unsupported (011) nanosheet comprising 8 cationic layers of orthorhombic Pca21-HfO2, P ∥ c, 1 NH3(ads) per face, 37 Å² cell / one-shot HSE06 on r2SCAN+rVV10 orbitals and geometries (remark: this method missed its lab check; it may have no barrier to the lower form; sensitive to the arrangement of H; only metastable; the k-mesh can miss a band edge) / bulk-referenced IP on the positive side of the polarization 6.21 eV / ionization energy from the bulk VBM at the negative polar surface 8.62 eV